Compound; Symmetry; Method; Result
MgPd3Ga; Cmcm; r2SCAN meta-GGA; "nearest-neighbour bond length d(Pd–Ga) 2.57 Å; nearest-neighbour bond length d(Mg–Pd) 2.60 Å"
Rb2AsOF5; I4mm; r2SCAN meta-GGA; "nearest-neighbour bond length d(As–O) 1.66 Å; nearest-neighbour bond length d(As–F) 1.80 Å; nearest-neighbour bond length d(Rb–O) 2.99 Å"
In6PdSr; P4/mmm; r2SCAN meta-GGA; "In–In nearest-neighbor distance 2.76 Å; nearest-neighbour bond length d(Pd–In) 2.81 Å; nearest-neighbour bond length d(Sr–In) 3.63 Å"
indium bismuthide; I4/m; r2SCAN+rVV10; nearest-neighbour bond length d(In–Bi) 3.15 Å
Sn3MnBr6Cl2; C2/m; r2SCAN+U+rVV10; "nearest-neighbour bond length d(Mn–Br) 2.69 Å; nearest-neighbour bond length d(Sn–Cl) 2.83 Å"
AlZnLa2; Pmm2; r2SCAN meta-GGA; "nearest-neighbour bond length d(Zn–Al) 3.08 Å; nearest-neighbour bond length d(La–Zn) 3.18 Å; nearest-neighbour bond length d(La–Al) 3.22 Å"
Pd2Rh3Nb3; Immm; r2SCAN meta-GGA; "nearest-neighbour bond length d(Nb–Rh) 2.74 Å; Pd–Pd nearest-neighbor distance 2.74 Å"
Mo8Hf3Sc; R3m; r2SCAN meta-GGA; "Mo–Mo nearest-neighbor distance 2.67 Å; nearest-neighbour bond length d(Hf–Mo) 3.12 Å; nearest-neighbour bond length d(Sc–Mo) 3.13 Å"
Ga2Ni3La2; Cmcm; r2SCAN meta-GGA; "Ni–Ni nearest-neighbor distance 2.34 Å; nearest-neighbour bond length d(Ni–Ga) 2.52 Å; nearest-neighbour bond length d(La–Ni) 2.88 Å"
RaPb3Br8; Pm-3m; r2SCAN+rVV10; "nearest-neighbour bond length d(Pb–Br) 3.19 Å; nearest-neighbour bond length d(Ra–Br) 3.33 Å"
Ca8N4S; F-43m; r2SCAN meta-GGA; "nearest-neighbour bond length d(Ca–N) 2.46 Å; nearest-neighbour bond length d(Ca–S) 2.64 Å"
TiCuLaBaO6; Pmma; r2SCAN meta-GGA; "nearest-neighbour bond length d(Cu–O) 1.93 Å; nearest-neighbour bond length d(Ti–O) 1.94 Å; nearest-neighbour bond length d(La–O) 2.55 Å; nearest-neighbour bond length d(Ba–O) 2.79 Å"
NpPbTl2S4; P2/m; r2SCAN+rVV10; "nearest-neighbour bond length d(Np–S) 2.66 Å; nearest-neighbour bond length d(Pb–S) 2.93 Å; nearest-neighbour bond length d(Tl–S) 3.12 Å"
RbBaCrH6; F-43m; r2SCAN meta-GGA; "nearest-neighbour bond length d(Cr–H) 1.74 Å; nearest-neighbour bond length d(Ba–H) 2.91 Å; nearest-neighbour bond length d(Rb–H) 2.91 Å"
Rh3DyB2; P6/mmm; r2SCAN meta-GGA; "nearest-neighbour bond length d(Rh–B) 2.20 Å; nearest-neighbour bond length d(Dy–B) 3.11 Å"
NiCuSrF6; C2; r2SCAN+U; "nearest-neighbour bond length d(Cu–F) 1.93 Å; nearest-neighbour bond length d(Ni–F) 1.97 Å; nearest-neighbour bond length d(Sr–F) 2.40 Å"